According to vdW-DF3-opt2, TiNbNi (Ima2) has an atomic volume of 14.9 Å^3/atom. At the AM05 level, alpha-diplatinum silicide (+1% uniaxial deformation along [001]) shows a computed VBM–CBM gap of 0.00 eV.